DFT results

Formula & Space group & System & Functional & Distance from the Mo atom to its nearest neighbour, As (charge +3) [Å] & Distance from the Mo atom to its nearest neighbour, As (charge +2) [Å] & Distance from the Mo atom to its nearest neighbour, As (charge +1) [Å] \\
\hline
zinc-blende InAs & F-43m & interstitial Mo & r2SCAN+rVV10 & 2.54 & 2.60 & 2.68 \\